Compound & Symmetry & System & Theory & Result \\
\hline
CuAl2Se4 & I-42m & (101) surface, 4.8 Å film & DFT (PBEsol) & computed band gap 0.0 eV \\
W$_{2}$B (tungsten hemiboride) & I4/mcm & substitutional F on the B site, 1/8 substitution & HSE06 hybrid DFT & substitution energy 4.5 eV \\